Simulation summary

Crystal, Case, Functional, Remark, Result
"a Si dangling bond (backed by one Ge, one O and one Si) with As in place of the Si near the interface of HfO2/SiO2 on Si0.5Ge0.5(001) strained to Si", "0.6 Å into the Si0.5Ge0.5 from interface 1, the upper (001) face of Si0.5Ge0.5 against SiO2", HSE06, one site in one model; a metastable level; this method missed its lab check, "ε(-1/-2) − E_VBM, Si0.5Ge0.5 0.74 eV"
V_Si near the interface of Si0.5Ge0.5 grown pseudomorphically on Si(001), "Si side of interface 1, 7.5 Å in, site bound to 4 Si", TASK, one site in one model; one charge is only metastable; the same calculation in HSE06 missed its lab check, "ε(+2/+1) − E_VBM, Si0.5Ge0.5 -0.51 eV; ε(+1/0) − E_VBM, Si0.5Ge0.5 -0.45 eV"
regular Si-Si bond with added H near the interface of SiO2 on relaxed Si0.5Ge0.5(001), at a depth of 0.7 Å in the Si0.5Ge0.5 from interface 2, TASK, one site in one model; a metastable level in HSE06; the same calculation in HSE06 missed its lab check, "ε(+1/0) − E_VBM, Si0.5Ge0.5 0.33 eV"